Computed values

Task: estimate the HSEsol result for Au1 Co1 In1 (space group P3m1).
Answer: net moment 0.61 μB per atom

Task: estimate the MS-B86bl result for a (100) film of FeIr2Pt (about 8 Å thick, with Ru for the outermost Fe) (remark: doubtful).
Answer: net moment 0.30 μB per atom

Q: What does DFT (PBEsol) give for the (100) surface of Fe2NiB (space group Pnma) (7.9 Å film)?
A: The net moment is 1.16 μB per atom.

Q: What does MGGAC give for Ni1 Pt1 (space group P3m1)?
A: The net moment is 0.61 μB per atom.
In experiments on Ni1 Pt1 (disordered, Fm-3m), the saturation moment per atom is 0.25 μB (disordered, vibrating sample magnetometer).

Q: What does r2SCAN meta-GGA give for Co1 Ni1 Ru1(100) surface (space group I4mm) (10.2-Å-thick slab)?
A: The net moment is 1.24 μB per atom.

Task: estimate the HSE12s result for the (010) surface of CrMnSb2O8 (space group Cmmm) (9.9 Å film) (remark: not the ground state).
Answer: net moment 0.58 μB per atom

Q: What does r2SCAN meta-GGA give for Al3 Dy1 (space group Pm$\bar{3}$m)?
A: The net moment is 1.17 μB per atom.

Task: estimate the r2SCAN meta-GGA result for Ni5 Pd1 (space group P$\bar{3}$m1).
Answer: net moment 0.68 μB per atom